a mean-field microkinetic model on optB88-vdW//rev-vdW-DF2 (worse than guessing on published processes) predicts that thermal ALD of Mo3Si on Si-terminated Mo3Si(110) from Mo((CH3)3CN)2(N(CH3)2)2, then SiCl4, then H2 (doses: 10 Pa for 2 s then 100 Pa for 10 s then 100 Pa for 10 s, with 5 s purges) (remark: this model missed its lab check; growth from the precursor alone may be false; the model has no sink for the precursor's carbon, so any that stays limits growth; saturation is unsure, as dense layers rebuild the surface; unlimited, CVD-like growth from an endless supply of gas, off the film's composition, with solid C favoured; the precursor alone deposits more if its residues can form a compound) has a net Mo growth per cycle (400 °C) of 23 atoms/nm² and a net Si growth per cycle (400 °C) of 1.9 atoms/nm².

r2SCAN gives an isolated [100] nanowire with a diameter of 0.44 nm, made of iridium monosilicide (space group Pnma, #62) (modeled as a periodic Ir3Si3 cell of 6 atoms) (remark: partly reconstructed from the ideal cut; magnetic here, unlike the bulk, perhaps spuriously) a largest atomic magnetic moment of 0.25 μB, a lowest atomic magnetic moment (negative if opposed to the largest) of 0.02 μB and a net sum of the atomic magnetic moments (per 6-atom cell) of 0.52 μB.

rev-vdW-DF2 gives the reaction Mo(PhEt)* + O* → Mo(cyclo[C(CHCH3)CHCHCHCHCH])* + OH* on Mo(111) (PhEt: ethylbenzene) a C-H distance in the transition state (breaking bond) of 1.45 Å, a H-O distance in the transition state (forming bond) of 1.28 Å, a magnitude of the transition state's imaginary frequency (rigid slab) of 1463 cm-1, a net Bader charge on the adsorbate in the transition state of -1.08 e and a zero-point correction to the forward barrier of -0.15 eV.

r2SCAN on r2SCAN+rVV10 geometries predicts that Y_Hf at the head-to-tail 90° (011) DW in o-HfO2 (Pca21) (twin operation: (a,c,b) (b↔c), charge: -1, defect coordinates (nonpolar parent cell): (0, 0, 0), wall area/defect: 74 Å²) (remark: not checked against measurements; the periodic cell distorts the wall's potential step; uncorrected for its images' field, which can attract the wall) has a binding energy to the wall (positive if they attract) of 0.028 eV and a size of its energy difference between the two domains of 0.001 eV.

BEEF-vdW on rescaled rev-vdW-DF2 geometries gives stepped Ir(211) with one Ir atom at a depth of 2.2 Å replaced by Mg (remark: the same calculation in rev-vdW-DF2 missed its lab check on pure metals) a substitution energy (Mg taken from solid Mg, Ir returned to solid Ir) of -1.07 eV and a segregation energy (from the like site 4.6 Å deep, negative if this site is favored) of -0.57 eV.

PBEsol on r2SCAN geometries predicts that solute Ta atoms in dititanium nitride (space group P4_2/mnm, #136) (chemical potentials bounded by the elemental phases or spontaneous vacancy formation, competing compounds not considered) (remark: the same calculation in r2SCAN missed its lab check) has an equilibrium activation energy of diffusion by Ti vacancies, from its most stable site (Ti-rich) of 7.00 eV and an equilibrium activation energy of diffusion by Ti vacancies, from its most stable site (N-rich) of 4.79 eV.

rev-vdW-DF2 gives MoOI2 on the Si-terminated (110) surface of Mo5Si3 (remark: this method missed its lab check) an adsorption energy (negative if bound) of -4.87 eV and a formation energy (against Mo(s), HI(g), H2O(g) and H2(g)) of -3.92 eV.

HSE06 gives a C3≡Si• dangling bond near the SiO2/4H-SiC polar-face interfaces, model 3 (0.6 Å into the 4H-SiC from interface 1, the Si face, (0001), of 4H-SiC against SiO2, total charge 0, reaction: Si-H → bare Si + H in a nearby bond) (remark: one path at one site in one model; the bonds that change differ from those named; this method missed its lab check) a forward barrier of 4.28 eV, a reverse barrier of 0.31 eV and a reaction energy (final less initial state) of 3.97 eV.